When ErNiAs (No. 216) is calculated with LDA, the N(E) within ~0.2 eV of E<sub>F</sub> is 3.517 states/eV per atom, the Fermi-surface average of v<sub>F</sub> is 0.437 10⁵ m/s, the spin polarization ratio near the Fermi energy is -94.59 % and the maximum site-projected spin moment is 2.619 Bohr magnetons.
We ran MACE-MPA-0 (machine-learned potential) on ScAl2Ga2N5 (I-4m2) (Imm2 order with 0% unlike pairs) and found that its atomic volume is 11.8 Å3/atom.
We ran PBEsol on Fe<sub>14</sub>AlSn (No. 65) (-2% biaxial strain in the (010) plane) and found that its atomic volume is 11.3 Å3/atom.
When SnSeO (P31) (+1% biaxial strain in the (0001) plane, other dimensions held) is calculated with PBEsol, the CBM effective mass is 0.24 m0.
When Sr<sub>6</sub>CSeCl<sub>6</sub> (No. 123) is calculated with GAM, the formation energy per atom is -1.58 eV per atom.
When AgPdAu<sub>2</sub>In (No. 156) is calculated with LDA (remark: doubtful: it includes the strain energy of another functional's geometry), the formation energy per atom is -0.11 eV per atom.
We ran PET-OMat-S (machine-learned potential) on SnAs2Se2Te2 (I-4m2) and found that its atomic volume is 27.5 Å3/atom.
We ran PBEsol on CuGe<sub>4</sub>Se<sub>3</sub>Te<sub>2</sub> (No. 107) (at 3 GPa) and found that its N(E) within ~0.2 eV of E<sub>F</sub> is 0.356 states/eV per atom.
When LaNbS<sub>4</sub> (No. 88) is calculated with SevenNet-0 (machine-learned potential) (remark: without LO-TO splitting), the highest-frequency Γ mode without LO–TO splitting is 425 cm^-1.
When ScIn<sub>2</sub>SiO<sub>2</sub> (No. 15) (at 1 GPa) is calculated with SOGGA11, the calculated energy gap is 0.00 eV.
When Ga<sub>7</sub>N<sub>3</sub>As<sub>4</sub> (No. 160) (at 8 GPa) is calculated with r2SCAN, the N(E) within ~0.4 eV of E<sub>F</sub> is 0.053 states/eV per atom.
We ran OFR2 on Nb2Pt2Se5Te3 (P3m1) (remark: doubtful: it includes the strain energy of another functional's geometry) and found that its formation energy per atom is -0.50 eV per atom.